| Crystal | Space group | System | Method | Result |
|---|---|---|---|---|
| Mn2VTi2C2 | #139 | (110) surface plane | r²SCAN | work function 4.41 eV |
| MnTh2N4 | I4/mmm | (114) surface | GGA-PBEsol | work function 3.00 eV |
| Nb12CrO9 | #107 | - | r²SCANh | theoretical band gap 0.00 eV |
| NiYB | #14 | nonmagnetic calculation | r²SCAN | formation energy -0.49 eV per atom |